- the aqueous cleavage of the Si-Ge bond of Si(GeH3)2F-GeH3 (a cluster model of SiGe) by water, 3 further explicit waters, in pure water, associative path: ωB97M-V/C-PCM//B3LYP-D4 (remark: this method missed its lab check) ΔG of the product complex vs. separated reactants (25 °C) -55.1 kJ mol⁻¹
- aqueous oxidation of the Si-H bond of Si(SiH3)(NH2)(OH)-H (a cluster model of silicon with nitrogen) by H2O2, 3 extra explicit H2O, [etchant] = 1 M, multistep oxidation pathway: r²SCAN-D4/SMD//B3LYP-D4 (remark: this method missed its lab check) ΔG of the product complex vs. separated reactants (25 °C) -435.4 kJ mol⁻¹
- Si(NHSiH3)2(NH2)-NHSiH3 + H3O⁺ acid hydrolysis reaction in water (Si–N cleavage, silicon nitride cluster model), 3 extra explicit H2O, [etchant] = 1 M, associative pathway: ωB97M-V/C-PCM//B3LYP-D4 (remark: this method missed its lab check) ΔG of the product complex vs. separated reactants (25 °C) -62.9 kJ mol⁻¹
- the aqueous cleavage of the B-O bond of B(OH)2-OSi(OH)3 (a cluster model of borosilicate glass) by water (helped by F⁻), 3 further explicit waters, etchant at 1 mol/L, associative path: PBE0-D3(BJ)/SMD//B3LYP-D4 (remark: this method missed its lab check) ΔG of the product complex vs. separated reactants (25 °C) -3.7 kJ mol⁻¹
- aqueous cleavage of the Ge-O bond of Ge(GeH3)3-OH (a cluster model of germanium) by HF2⁻, 3 extra explicit H2O, [etchant] = 1 M, associative pathway: LC-ωPBE-D3(BJ)/SMD//B3LYP-D4 (remark: this method missed its lab check) ΔG of the product complex vs. separated reactants (25 °C) 12.8 kJ mol⁻¹
- NH2O⁻-induced splitting of SiF3-OSi(OH)3 (SiO2 model cluster) at its Si–O bond under aqueous conditions, 3 extra explicit H2O, [etchant] = 1 M, associative pathway: ωB97M-V/SMD//B3LYP-D4 (remark: this method missed its lab check) ΔG of the product complex vs. separated reactants (25 °C) -83.0 kJ mol⁻¹
- Zr–O bond cleavage in Zr(OH)3-OZr(OH)3 (ZrO2 cluster model) by HF2⁻ and NH4⁺ in aqueous solution, route starting with metal binding of the new group, in 1 M pre-associated etchant with 3 extra explicit solvent waters: LC-ωPBE-D3(BJ)/SMD//B3LYP-D4 (remark: this method missed its lab check; includes the metal's uptake of water; the metal may hold too few waters; forms with a further bridge, which can be much lower, were left out) ΔG of the product complex vs. separated reactants (25 °C) -99.9 kJ mol⁻¹
- NH2O⁻-induced splitting of Si(OSiH3)2F-OSiH3 (SiO2 model cluster) at its Si–O bond under aqueous conditions, 3 extra explicit H2O, [etchant] = 1 M, associative pathway: LC-ωPBE-D3(BJ)/SMD//B3LYP-D4 (remark: this method missed its lab check) ΔG of the product complex vs. separated reactants (25 °C) -25.3 kJ mol⁻¹
- the aqueous cleavage of the Al-O bond of Al(OH)2(H2O)-OSi(OH)3 (a cluster model of a silicate of Al) by HO2⁻ (keeping its O-O bond), 3 further explicit waters, etchant at 1 mol/L, a path on which the metal first binds the new group: r²SCAN-D4/SMD//B3LYP-D4 (remark: this method missed its lab check; includes the metal's uptake of water; the metal may hold too few waters; forms with a further bridge, which can be much lower, were left out) ΔG of the product complex vs. separated reactants (25 °C) -47.5 kJ mol⁻¹
- cleavage of the Si-H bond in Si(OH)2F-H by aqueous F⁻, 3 extra explicit H2O, [etchant] = 1 M, associative pathway: DLPNO-CCSD(T)/CBS//B3LYP-D4 plus ωB97M-V/SMD solvation (remark: this method missed its lab check) ΔG of the product complex vs. separated reactants (25 °C) -89.3 kJ mol⁻¹
- acid attack by aqueous H3O⁺ that hydrolyzes the Si-O bond of the Si oxynitride model cluster SiF3-OSi(NH2)3, 3 extra explicit H2O, [etchant] = 1 M, associative pathway: ωB97M-V/SMD//B3LYP-D4 (remark: this method missed its lab check) ΔG of the product complex vs. separated reactants (25 °C) -24.5 kJ mol⁻¹
- the aqueous cleavage of the Si-N bond of Si(NH2)(OH)2-NHSiH3 (a cluster model of silicon nitride) by water, 3 further explicit waters, in pure water, associative path: DLPNO-CCSD(T)/CBS//B3LYP-D4 plus ωB97M-V/SMD solvation (remark: this method missed its lab check) ΔG of the product complex vs. separated reactants (25 °C) -30.9 kJ mol⁻¹
- Ge–H cleavage of Ge(GeH3)(OH)2-H by OH⁻ (germanium cluster model, aqueous), 3 extra explicit H2O, [etchant] = 1 M, associative pathway: r²SCAN-D4/SMD//B3LYP-D4 (remark: this method missed its lab check) ΔG of the product complex vs. separated reactants (25 °C) -17.7 kJ mol⁻¹
- nucleophilic cleavage by F⁻ of the Si–N bond in the Si(OH)2F-NHSiH3 cluster model of Si3N4 in aqueous media, 3 extra explicit H2O, [etchant] = 1 M, associative pathway: PBE0-D3(BJ)/SMD//B3LYP-D4 (remark: this method missed its lab check) ΔG of the product complex vs. separated reactants (25 °C) -16.8 kJ mol⁻¹
- HF2⁻-induced splitting of SiH(OH)2-GeH3 (SiGe model cluster) at its Si–Ge bond under aqueous conditions, 3 extra explicit H2O, [etchant] = 1 M, associative pathway: ωB97M-V/C-PCM//B3LYP-D4 (remark: this method missed its lab check) ΔG of the product complex vs. separated reactants (25 °C) -94.2 kJ mol⁻¹
- splitting of Si(OH)3-OH at its Si-O bond by HF2⁻ dissolved in water, 3 extra explicit H2O, [etchant] = 1 M, associative pathway: PBE0-D3(BJ)/SMD//B3LYP-D4 (remark: this method missed its lab check) ΔG of the product complex vs. separated reactants (25 °C) -4.8 kJ mol⁻¹
- the aqueous cleavage of the Si-C bond of Si(OSiH3)3-CH3 (a cluster model of a low-k organosilicate) by NH2O⁻, 3 further explicit waters, etchant at 1 mol/L, associative path: PBE0-D3(BJ)/SMD//B3LYP-D4 (remark: this method missed its lab check) ΔG of the product complex vs. separated reactants (25 °C) -73.3 kJ mol⁻¹
- aqueous cleavage of the Si-O bond of Si(OH)2-O in the ring Si(OH)2O(Si(OH)2O)3 (a cluster model of SiO2) by HF2⁻, 3 extra explicit H2O, [etchant] = 1 M, associative pathway: r²SCAN-D4/SMD//B3LYP-D4 (remark: this method missed its lab check) ΔG of the product complex vs. separated reactants (25 °C) -36.1 kJ mol⁻¹
- reaction in water of the HF2⁻ anion with the silicon nitride model compound Si(NH2)F2-N(SiH3)2 to break the Si–N bond, 3 extra explicit H2O, [etchant] = 1 M, associative pathway: LC-ωPBE-D3(BJ)/SMD//B3LYP-D4 (remark: this method missed its lab check) ΔG of the product complex vs. separated reactants (25 °C) -93.1 kJ mol⁻¹
- Si(GeH3)(OH)2-GeH3 + 2 HF reaction (aqueous, Si-Ge cleavage, SiGe cluster model), with 3 extra water molecules treated explicitly, 1 mol L⁻¹ preassembled etchant, via an associative pathway: r²SCAN-D4/SMD//B3LYP-D4 (remark: this method missed its lab check) ΔG of the product complex vs. separated reactants (25 °C) -90.8 kJ mol⁻¹
- H3PO4-induced splitting of YCl2(H2O)-OY(OH)2(H2O) (Y2O3 model cluster) at its Y–O bond under aqueous conditions, plus 3 explicit H2O, etchant conc. 1 M, route beginning with attachment of the incoming group to the metal: r²SCAN-D4/SMD//B3LYP-D4 (remark: this method missed its lab check; includes the metal's uptake of water; the metal may hold too few waters; forms with a further bridge, which can be much lower, were left out) ΔG of the product complex vs. separated reactants (25 °C) -143.9 kJ mol⁻¹
- Ge–Si oxidation by H2O2(aq) in SiGe modeled as the GeH(SiH3)(OH)-SiH3 cluster, 3 extra explicit H2O, [etchant] = 1 M, multistep oxidation pathway: PBE0-D3(BJ)/SMD//B3LYP-D4 (remark: this method missed its lab check) ΔG of the product complex vs. separated reactants (25 °C) -412.6 kJ mol⁻¹
- Zn-O bond cleavage in Zn(OH)(H2O)2-OIn(OH)2(H2O) (a cluster model for In, Ga, Zn or Sn oxides such as IGZO or ITO) by HF2⁻ in aqueous solution, plus 3 explicit H2O, etchant conc. 1 M, route beginning with attachment of the incoming group to the metal: PBE0-D3(BJ)/SMD//B3LYP-D4 (remark: this method missed its lab check; includes the metal's uptake of water; the metal may hold too few waters; forms with a further bridge, which can be much lower, were left out) ΔG of the product complex vs. separated reactants (25 °C) -5.8 kJ mol⁻¹
- Zr-N bond breaking by aqueous H3PO4 etchant on surface-oxidized Zr nitride (surface cluster model Zr(OH)3-NH2), plus 3 explicit H2O, etchant conc. 1 M, route beginning with attachment of the incoming group to the metal: ωB97M-V/SMD//B3LYP-D4 (remark: this method missed its lab check; includes the metal's uptake of water; the metal may hold too few waters) ΔG of the product complex vs. separated reactants (25 °C) -163.1 kJ mol⁻¹